Computed values

Compound; System; Functional; Remark; Result
TiN(001)/monoclinic ZrO2(010)/TiN(001) capacitor with excess oxygen (5.5 atoms/nm²); "O atom (bonded to 2 Ti at 1.93 to 2.07 Å and 1 Zr at 2.13 Å; 2.0 Å into the monoclinic ZrO2(010) from the electrode's outer plane) in a stack"; LAK ΔSCF on r2SCAN geometries; "atoms' shifts narrowly missed their lab check; one small model of the interface; the oxide's binding energies are probably too high"; O 1s XPS peak position in binding energy (EF = 0, calibrated to one measured peak) 529.70 eV
N-doped amorphous In-Zn-O (one N_O, In:Zn = 1:1); at an O site originally bonded to Zn at 1.87 Å, Zn at 1.95 Å, In at 2.03 Å, Fermi level at the conduction band minimum, against ½N2 and ½O2; HSE06; "a learned potential made the glass; not checked against measurements, and a related check on crystals missed; a single hole may be bound too weakly; one site in one model"; formation energy of the defect in the 0 charge state 4.40 eV
Si dangling bond back-bonded to three O atoms near the SiO2/Si(110) interface; 4.3 Å into the amorphous SiO2 from interface 2, total charge 0, reaction: Si• + HF → Si-F + H; HISS; "one path at one site in one model; the released atom ends up bonded, not free; may include a change elsewhere in the stack; the reactants have a lower arrangement; not checked against measurements"; forward barrier height 0.54 eV
one Ru atom on free-standing pristine graphene, at 6% biaxial tension; -; HSE06+rVV10 on r2SCAN+rVV10 geometries; not checked against measurements; trans-sheet penetration energy barrier measured from the as-landed position 3.39 eV
wurtzite AlN alloyed with Li and P at 8.33% and 8.33% of the cation sites, respectively; stress-free, one quasi-random Al40Li4P4N48 cell; LDA; not checked against measurements; "unit-cell parameter a 3.085 angstrom; lattice parameter c 4.917 angstrom"
a-HfO2 slab with 6.7 surface OH per nm²; "(cyclopentadienyl)tris(dimethylamido)hafnium adsorbed on a full inhibitor layer of butanoic acid (bound by nPrCOOH + OH* → C4H7O2* + H2O; 5.0 per nm²), 1.19 nm² cell, gas at 10 Pa"; transition-state theory on HSE06-D3(BJ)//r2SCAN+rVV10; "not checked against measurements; one patch of a glass that a learned potential made; with estimated vibrations"; log10 of the equilibrium site occupancy (fraction of sites) by the intact molecule at 250 °C, neglecting reactions -8.7
Ce in place of Al at the 180° domain wall on (10-10) in wurtzite AlN; the zigzag inversion boundary IDB*, charge +1, one defect per 93 Å² of wall; PBEsol on r2SCAN+rVV10 geometries; "not checked against measurements; uncorrected for its images' field, which can attract the wall"; "binding energy between defect and domain wall, Eb > 0 for attraction 0.114 eV; absolute difference in defect energy between the two domains 0.000 eV"
Ru(0001) (clean); band of the torsion of CH3 bonded to three Ru (one mode per cell) at the reacting site before the step Me* + H* → CH4 (earlier: CH4 dissociates at a bond to H), 1.0 nm² cell; PBEsol; such values missed their lab check in r2SCAN+rVV10; band position (harmonic approximation) 495 1/cm
initially clean, siloxane-terminated α-quartz SiO2(0001) with 4.9 O/nm² replaced by F (2 F per O); 1.44 nm² cell; r2SCAN+rVV10; a rebuilt layer, which a real surface needn't reach; vacuum-level shift ΔE_vac from the unmodified surface, with the slab-interior potential as reference 0.56 eV
uncoated Cu2O(111) substrate; ordered monolayer of the amine C10H6F17N (R-NH2 → RNH2*, R = 1H,1H,2H,2H-perfluorodecyl), 2.15 molecules per nm², 2 per cell; r2SCAN+rVV10 on rev-vdW-DF2 geometries; "this kind of calculation missed its lab check; such changes were mostly too negative; a non-stoichiometric surface may be more stable; includes a rearrangement of the surface"; work function change upon coating (vacuum level shift, no band bending) -1.26 eV
reaction (Cp)* → cyclo[CCHCHCHCH]* + H* on Al/Ni-terminated NiAl(110) precovered with 12.8 Al per nm²; 0.94 nm² cell; rev-vdW-DF2; "this method missed its lab check on clean surfaces' barriers; the surface itself rearranges"; barrier height from the adsorbed reactant to the transition state 1.63 eV
bond scission of adsorbed SiH3F that gives SiH2F* and H* on molybdenum (321); -; r2SCAN+rVV10//rev-vdW-DF2; "the same calculation in rev-vdW-DF2 missed its lab check; it probably has a faster way to split"; "barrier height from the adsorbed reactant to the transition state 0.01 eV; apparent activation barrier, referenced to the gas-phase reactant -2.68 eV"
an O vacancy near the interface of amorphous HfO2 on amorphous In3GaZn2O8; 2.5 Å into the amorphous In3GaZn2O8 from interface 1, at a site bonded to 3 In + 1 Zn; HSE06; "one site in one model; one charge is only metastable; the glass itself may hold the carrier; a lower structure may be missing; this method missed its lab check"; "ε(+2/0) − E_VBM, a-HfO2 2.59 eV; (+2/0) charge transition level below the CBM of amorphous HfO2 2.96 eV"
an isolated pair of neutral H and Sc atoms; lowest electronic state found, spin-unrestricted; scalar-relativistic MP2; unlike r2SCAN's; "number of excess majority-spin electrons at a distance of 0.3 Å 0.00; number of excess majority-spin electrons at a distance of 0.35 Å 0.00; number of excess majority-spin electrons at a distance of 1.4 Å 0.00"
non-crystalline In–Ga–Zn oxide with [In]:[Ga]:[Zn] = 1:3:2; "O atom (bonded to 2 Ga and 2 Zn; 2.77 Å from the defect) at an O vacancy holding one H (charge -1; as H on metal; the missing O was bonded to 1 In and 2 Ga; nearest metals Ga at 1.8 Å, Ga at 2.0 Å, Ga at 2.8 Å, In at 3.0 Å and Zn at 3.3 Å)"; HSE06 on r2SCAN geometries; "such values missed their lab check; a learned potential made the glass; metals trap two of the electrons, and in HSE06 such forms are almost never as stable as charge +1; includes a lasting rearrangement of the glass"; ¹⁷O QCC (C_Q) 3.52 MHz
single Ru adatom on Ag-substituted Ta(110) (Ag in 1/4 of the top layer); -; transition-state theory on RPBE with r2SCAN+rVV10's prefactor; "not checked against measurements; the added element's arrangement is assumed"; "single-path hopping rate in the most favorable direction at 25 °C 6.5e-14 s⁻¹; single-path hopping rate in the most favorable direction at 100 °C 9.2e-09 s⁻¹; single-path hopping rate in the most favorable direction at 250 °C 0.0068 s⁻¹; single-path hopping rate in the most favorable direction at 400 °C 12 s⁻¹"
underdense amorphous InGaZnO4 of density 5.24 g/cm³; "O atom (of a hydroxyl; neighbours In at 2.14 Å (which has 6 O), In at 2.17 Å (5 O); H at 0.967 Å; 0.97 Å from the defect) at interstitial H (charge +1; as a hydroxyl; nearest metals In at 2.6 Å, In at 2.7 Å, Ga at 3.0 Å, Ga at 3.1 Å and Zn at 3.1 Å), 1 eV broadening, energy scale calibrated to ZnO's measured peak"; r2SCAN with half a core hole; "not checked against measurements; a learned potential made the glass"; "X-ray absorption cross-section σ at O K-edge peak 1 of 3 1.14 Mb; cross section at the 2nd of 3 maxima in the O K-edge NEXAFS 1.07 Mb; peak absorption cross section σ_peak at the oxygen K edge (3rd peak out of 3) 0.48 Mb"
bilayer of WSSe (S-W-Se from the bottom) on MoSSe (Se-Mo-S from the bottom) in AbA CbC stacking; sites lettered from the bottom, anions in capitals, strained to a common lattice; RPA@PBEsol on r2SCAN+rVV10 geometries; "not checked against measurements; sensitive to the layer spacing, which this method didn't relax"; stacking energy relative to AbA BaB 10.97 meV per unit cell
reaction RuFCl⁺(g) → RuCl(g) + F⁺(g); -; ωB97M-V//ωB97X-D3(BJ); not checked against measurements; energy of dissociation at 0 K 12.05 eV
Si_W substitutional defect in amorphous W36Si14N50; mean over sites; RPBE on r2SCAN geometries; "not checked against measurements; a learned potential made the glass; the glass settled further at some sites"; substitution energy with bulk Si and bulk W as reference states -0.23 eV
a free-standing (10-10) film of 6 cation layers cut from wurtzite (P63mc) GaN; 2×1 cell, with 1 NH3 taken up on each face per 33 Å² cell; r2SCAN+rVV10; not checked against measurements; "⟨q_Bader⟩ of cations in cation layer 1 (surface layer = 1, average of both faces) 1.61 e; ⟨q_Bader⟩ of cations in cation layer 2 (surface layer = 1, average of both faces) 1.62 e; ⟨q_Bader⟩ of cations in cation layer 3 (surface layer = 1, average of both faces) 1.62 e"
Si(100)-(2×1) with a monolayer of hydrogen (one H on every dimerized Si); reaction Si-H* + Si2H6 → Si-SiH3* + SiH4 (ligand exchange on a hydrogen-ended surface), 1.18 nm² cell; transition-state theory on RPBE//r2SCAN+rVV10; not checked against measurements; "log10(r/s⁻¹) per free site from the gas at 1 Torr and 100 °C -30.5; log10(r/s⁻¹) per free site from the gas at 1 Torr and 200 °C -23.6; log10(r/s⁻¹) per free site from the gas at 1 Torr and 300 °C -19.1; log10(r/s⁻¹) per free site from the gas at 1 Torr and 400 °C -15.9"
aqueous conversion of [Zr(C2H5O7P2)(OH)(H2O)4] (dodecahedral, singlet, ligand bound by 3 phosphoryl O, protonated at alcohol O and phosphoryl O) to [Zr(C2H5O7P2)(OH)(H2O)3] (pentagonal bipyramidal, singlet, ligand bound by 3 phosphoryl O, protonated at alcohol O and phosphoryl O); "balanced by liquid water; ligand, in any protonation state: 1-hydroxyethane-1,1-diphosphonate"; PBE0-D3(BJ)/SMD//B3LYP-D4 with no outer waters; not checked against measurements; ΔG°(25 °C) -8.7 kJ mol⁻¹
gas-phase reaction Hf(OMe)4(SMe2) → Hf(OMe)4 + Me2S; -; a collision-limit estimate on PBE0-D3(BJ); "not checked against measurements; at the collision or kT/h limit"; log10 of the upper-bound first-order rate constant (s⁻¹) in the high-pressure limit at 200 °C 13.0